Simulation summary

Calculations on the gas-phase reaction YCl3(AsH3) → YCl3 + AsH3 with a collision-limit estimate on r²SCAN-D4//PBE0-D3(BJ) (remark: not checked against measurements) yield a log10 of an upper bound on the high-pressure rate constant in s⁻¹ (200 °C) of 9.2, a log10 of an upper bound on the high-pressure rate constant in s⁻¹ (300 °C) of 10.5 and a log10 of an upper bound on the high-pressure rate constant in s⁻¹ (400 °C) of 11.5.
With LAK on r²SCAN geometries, we obtain for a Zn atom (bonded to 4 O; 2.82 Å from the defect) at interstitial H (charge -1; as H on metal; nearest metals Zn at 1.7 Å, In at 1.9 Å, Zn at 2.6 Å, Zn at 2.8 Å and Zn at 3.2 Å) in indium zinc oxide (amorphous, 1 In per 3 Zn) (remark: such values missed their lab check; a learned potential made the glass; usually not the lowest form at this charge) a quadrupole coupling C_Q of ⁶⁷Zn of 25.5 MHz.
With RPBE//r²SCAN+rVV10, we obtain for the reaction HfBr2* + 2 F* → HfF2Br2(g) at the added Hf atom (originally bonded to 6 F) on HfF4(100) with one added HfF4 unit (1.52 nm² cell) (remark: not checked against measurements) a desorption energy of the etch product of -0.39 eV.
With harmonic transition-state theory on RPBE//rev-vdW-DF2, we obtain for the elementary step *CH$_{3}$CH$_{2}$CH$_{2}$CH$_{3}$ → *CH$_{3}$CH$_{2}$CH$_{2}$CH$_{2}$ + *H on the Ni/Si-terminated (010) facet of NiSi in the cell setting with b < a < c (remark: the reactant is unbound in this method, so this means little) a log10 of the forward rate constant in s⁻¹ (200 °C) of -2.9, a log10 of the forward rate constant in s⁻¹ (300 °C) of -0.4 and a log10 of the forward rate constant in s⁻¹ (400 °C) of 1.4.
Calculations on the gas-phase reaction Si(NEt2)4 → Si(NEt2)3 + NEt2 with r²SCAN-D4//PBE0-D3(BJ) (remark: not checked against measurements) yield a bond dissociation enthalpy at 298 K of 367.7 kJ/mol.
Calculations on F interstitial at a prismatic ⟨a⟩ edge dislocation in Co in P6$_{3}$/mmc, No. 194 (Burgers vector 1/3⟨11-20⟩, line along [0001], glide plane (1-100), one defect per 8.2 Å of line) with RPBE yield a distance from F to its nearest atom (in the bulk) of 1.94 Å and a Hirshfeld moment of F (in the bulk) of 0.11 μB.
With transition-state theory on rev-vdW-DF2 on r²SCAN+rVV10 geometries, we obtain for one CH4 molecule in a-SiOCN containing 11 at.% H (Si$_{40}$O$_{40}$N$_{18}$C$_{10}$H$_{14}$ cell) (remark: not checked against measurements; the glass is a bond-switching model; uncertain by an order of magnitude or more; a real film may be far more permeable) a log10 of the permeability in mol/(m s Pa) (dilute gas, 200 °C, median over 5 cells) of -31.5 and a log10 of the permeability in mol/(m s Pa) (dilute gas, 400 °C, median over 5 cells) of -26.6.
With RPBE, we obtain for interstitial O at the asymmetric 86° grain boundary (8 -9 1 5)/(4 -3 -1 -15) in hcp Ru (site ranked 74 of 143 from the most stable by a learned potential, 0.97 solute atoms per nm²) (remark: not checked against measurements) a segregation energy from its most stable site in bulk Ru (negative if bound) of -0.89 eV.
With HSE06 on r²SCAN geometries, we obtain for an O atom (bonded to 3 Ga; to 3 Ga and 1 Zn without the defect; 3.61 Å from the defect) at an O vacancy (charge +2; the missing O was bonded to 2 In and 2 Zn; nearest metals In at 2.4 Å, Zn at 2.4 Å, Zn at 2.5 Å, In at 2.7 Å and Ga at 3.4 Å) in low-density non-crystalline InGaZnO$_{4}$ (mass density 5.24 g/cm³) (remark: such values missed their lab check; a learned potential made the glass) a quadrupole coupling C_Q of ¹⁷O of -3.65 MHz.
With PBEsol, we obtain for the noncentrosymmetric orthorhombic Pca2₁ polymorph of ZrO$_{2}$ ((111) film at -3% biaxial strain, single domain, axis 1 the long one and 3 along the polarization as counted from fluorite) (remark: not checked against measurements) an elastic constant C11 of 429 GPa, an elastic constant C22 of 391 GPa, an elastic constant C33 of 351 GPa, an elastic constant C23 of 131 GPa, an elastic constant C13 of 142 GPa and an elastic constant C12 of 189 GPa.
With LC-ωPBE-D3(BJ)/SMD//B3LYP-D4, we obtain for Si-N bond breaking by H2O in the water-solvated Si(NH$_{2}$)$_{3}$-NHBH$_{2}$ cluster model of SiBN (3 further explicit waters, in pure water, an alternative to the lowest path found, associative path) (remark: this method missed its lab check; ωB97M-V's Si-N barriers are far below those from measured etch rates) a Gibbs energy barrier at 25 °C (largest rise from the reactants or any minimum reached first) of 109.4 kJ/mol.
With transition-state theory on HSE06-D3(BJ)//r²SCAN+rVV10, we obtain for methanethiol adsorbed on OH-terminated amorphous SiO$_{2}$ (4.1 OH nm⁻²) (1.45 nm² cell) (remark: not checked against measurements; one patch of a glass that a learned potential made; the slab has a lower form) a Arrhenius activation energy of molecular desorption (250 °C) of 0.65 eV, a log10 of the rate constant of molecular desorption in s⁻¹ (150 °C) of 7.8, a log10 of the rate constant of molecular desorption in s⁻¹ (250 °C) of 9.3, a log10 of the rate constant of molecular desorption in s⁻¹ (350 °C) of 10.3 and a log10 of the rate constant of molecular desorption in s⁻¹ (450 °C) of 11.0.
Calculations on a free-standing 3 nm thick (101) film of CuAl2 in I4/mcm (48 atomic layers, both faces Al-terminated and cut 0.34 Å above the next Cu layer, 300 K, current along [010]) with PBEsol on rescaled r²SCAN geometries (remark: not checked against measurements) yield a ballistic conductance per width (Fermi level shifted by -0.2 eV) of 23.3 G₀/nm, a ballistic conductance per width (Fermi level shifted by -0.1 eV) of 23.9 G₀/nm, a ballistic conductance per width (Fermi level shifted by +0.1 eV) of 22.7 G₀/nm and a ballistic conductance per width (Fermi level shifted by +0.2 eV) of 23.3 G₀/nm.
Calculations on gaseous RuHCl2 with PBE0-D3(BJ) yield an energy of the broken-symmetry doublet relative to the quartet of 57.3 kJ/mol.
With a collision-limit estimate on CCSD(T)//PBE0-D3(BJ) with Lindemann falloff, we obtain for the gas-phase reaction WOBr4 → WOBr3 + Br (remark: not checked against measurements) a log10 of an upper bound on the rate constant in s⁻¹ (300 °C, in 100 Pa of N2) of -2.1.
With r2SCAN, we obtain for a Zn atom (bonded to 4 O; 3.43 Å from the defect) at an O vacancy (charge 0; the missing O was bonded to 2 In, 1 Ga and 1 Zn; nearest metals Ga at 1.7 Å, In at 2.1 Å, In at 2.4 Å, Zn at 2.7 Å and Zn at 2.9 Å) in In-Ga-Zn oxide (amorphous, 2:1:3 metal atomic ratio) (remark: not checked against measurements; a learned potential made the glass; it may ionize in a larger cell; with the core hole its sign may differ) an initial-state Zn 1s binding-energy shift (relative to its element's mean in the defect-free film) of 0.05 eV and an initial-state Zn 1s binding-energy shift (relative to the same atom without the defect) of 0.03 eV.
Calculations on a TiO$_{2}$/ZrO$_{2}$ superlattice (rutile phase, (100) stacking) (1 and 3 cation planes in turn, stress-free, space group P2) with LDA (remark: not checked against measurements) yield a theoretical band gap of 2.91 eV.
Calculations on an O atom (bonded to 2 In and 2 Zn at 2.04 to 2.12 Å) in amorphous In-Zn oxide (In:Zn = 1:1) (defect-free, quenched sample 1) with LAK on r²SCAN geometries (remark: such values missed their lab check; a learned potential made the glass) yield a quadrupole coupling C_Q of ¹⁷O of -1.86 MHz.
Calculations on a single Mo adatom on chlorinated monoclinic HfO2(-111), with 2.3 terminal Cl and 6.9 bridging Cl per nm² (including any reaction with the surface) with rev-vdW-DF2 (remark: the same calculation in r2SCAN+rVV10 missed its lab check; it reacts with the surface, and a lower structure may well be missing) yield a binding energy against the free atom (positive if bound) of 2.43 eV.
Calculations on the gas-phase dissociative ionization e⁻ + ZrCp2Cl2 → ZrCpCl2⁺ + Cp + 2 e⁻ with PBE0-D3(BJ)//ωB97X-D3(BJ) (remark: not checked against measurements) yield a thermochemical threshold energy at 0 K of 10.53 eV.
With r²SCAN ΔSCF on r²SCAN+rVV10 geometries, we obtain for a Si atom (in Cl2Si; bonded to 2 Cl, and to O and Al of the surface) of reacted SiCl2 (turned into Cl2HOSi (with OH from the slab, on Al)) on amorphous Al$_{2}$O$_{3}$ with a surface OH density of 7.2 nm⁻² (coverage 0.90 per nm²) (remark: not checked against measurements; one small patch, and a learned potential made the glass; the surface is metastable, as it has a lower form; other products may be lower) a core-level Si 2p3/2 binding-energy shift (relative to Si bonded to 2 Cl in gaseous SiCl2) of -2.58 eV, an initial-state part of the Si 2p3/2 shift (relative to Si bonded to 2 Cl in gaseous SiCl2) of -1.21 eV and a final-state (screening) part of the Si 2p3/2 shift (relative to Si bonded to 2 Cl in gaseous SiCl2) of -1.37 eV.
With PBE0-D3(BJ), we obtain for gaseous [W(NH2)5]2 (remark: a ground state's spin is unsure) a shortest W-N distance (centre to ligand) of 1.970 Å, a longest W-N distance (centre to ligand) of 2.216 Å, an intrinsic atomic orbital charge on the central W of 1.65 e, a Bader charge on the central W of 2.66 e and a distance between the two central atoms of 3.561 Å.
Calculations on one impact of a neutral 15 eV He atom on bare W(100) (incident along the normal, on a line that passes 1.18 Å from W at the top and 1.37 Å from W 1.5 Å below the top, slab at 0 K, depths below the host's highest atom, negative above it) with r²SCAN molecular dynamics (remark: one trajectory, not a mean) yield a depth of the projectile (at 16.3 fs) of 0.38 Å, a depth of the projectile (at 19.5 fs) of 0.80 Å, a depth of the projectile (at 29 fs) of 1.90 Å, a depth of the projectile (at 53.7 fs) of 0.95 Å, a depth of the projectile (at 118.7 fs) of 1.88 Å and a depth of the projectile (at 177.1 fs) of 2.17 Å.
Calculations on MoO(CH$_{3}$)Cl$_{3}$* + H* → MoOCl$_{3}$* + CH$_{4}$* on Mo(110) with harmonic transition-state theory on RPBE//rev-vdW-DF2 (remark: only an estimate, as no saddle converged; a reactant or product has no intact minimum) yield a log10 of the backward rate constant in s⁻¹ (300 °C, per site at unit coverages) of -3.2.